DFT results

## tetragonal HgCoBr<sub>4</sub> (P-42c, #112)
hybrid DFT (HSE06) results
calculated minimum vertical gap between the valence and conduction bands: 2.85 eV
calculated band gap including spin-orbit coupling: 2.81 eV